DFT results

Formula	Space group	Case	Theory	Remark	Result
In₂Ti₂O₇	C2/m	conduction electrons	HSE06 + spin-orbit coupling	-	peak thermoelectric power factor per relaxation time at 300 K for a thermopower magnitude of 100 μV/K or more 15 ×10¹⁰ W/(m K² s)
AgGaSiS₄	I4̄	-	DFT (r2SCAN)	-	rms displacement of S along c at 298 K 0.121 Å; r.m.s. amplitude of thermal vibration of S transverse to the c-axis at T = 298 K 0.107 Å
ordered Hg₀.₅Zn₀.₅S	I4̄2d	holes	HSE06 + spin-orbit coupling	-	300 K Seebeck coefficient when doped to 1e+18 carriers per cubic centimeter 536 μV K⁻¹; 300 K Seebeck coefficient when doped to 1e+19 carriers per cubic centimeter 344 μV K⁻¹; 300 K Seebeck coefficient when doped to 1e+20 carriers per cubic centimeter 178 μV K⁻¹; 300 K Seebeck coefficient when doped to 1e+21 carriers per cubic centimeter 60 μV K⁻¹
Sr₃GaP₃	Cmce	holes	r²SCAN + spin-orbit coupling	The undoped crystal's own electrons and holes change the coefficient by 10 μV/K or more up to 10¹⁸ per cm³ at 900 K, and the second set's often at heavier doping and lower temperature too. Those values hang on the gap, and on giving electrons and holes the same relaxation time. r2SCAN usually makes a gap too narrow. HSE06 gives these bands a gap of 1.37 eV	900 K Seebeck coefficient when doped to 1e+18 carriers per cubic centimeter 568 μV K⁻¹; 900 K Seebeck coefficient when doped to 1e+19 carriers per cubic centimeter 512 μV K⁻¹; 900 K Seebeck coefficient when doped to 1e+20 carriers per cubic centimeter 320 μV K⁻¹; 900 K Seebeck coefficient when doped to 1e+21 carriers per cubic centimeter 151 μV K⁻¹
Ba₃Hf₂O₇	I4/mmm	conduction electrons	HSE06 + spin-orbit coupling	-	(S²σ/τ)_max at T = 300 K 11 ×10¹⁰ W/(m K² s); (S²σ/τ)_max at T = 600 K 29 ×10¹⁰ W/(m K² s); (S²σ/τ)_max at T = 900 K 48 ×10¹⁰ W/(m K² s)
leningradite (PbCu₃V₂O₈Cl₂)	-	-	DFT (r2SCAN)	without LO-TO splitting	highest phonon wavenumber at q = 0 (without LO–TO splitting) 889 1/cm
rhombohedral cobalt hexafluorozirconate	R3̄	300 K	r²SCAN+U	-	a-axis lattice thermal conductivity of a single 100 nm grain 2.3 W/mK; intragranular κ_lat along the b axis (grain size 100 nm) 2.3 W/mK; κ_L ∥ c (within one 100 nm grain) 2.8 W/mK
BaNiC2	Amm2	-	DFT (r2SCAN)	-	energy of the nonpolar reference structure relative to the polar phase 826 meV per atom
MnGaAlO₄	Cmcm	300 K	r²SCAN+U	-	frequency at which the normalised accumulated lattice thermal conductivity reaches 50% 87 1/cm; frequency at which the normalised accumulated lattice thermal conductivity reaches 90% 203 1/cm
half-Heusler ZrCoBi	-	-	DFT (r2SCAN)	signs depend on the cell's orientation	d14 (SHG) -49.1 pm/V
Ca₄Sb₂Te	I4̄2d	-	r²SCAN + spin-orbit coupling	-	intrinsic Seebeck coefficient at 900 K 481 μV K⁻¹
calcium monophosphide	P6̄2m	-	DFT (r2SCAN)	without LO-TO splitting	highest phonon wavenumber at q = 0 (without LO–TO splitting) 437 1/cm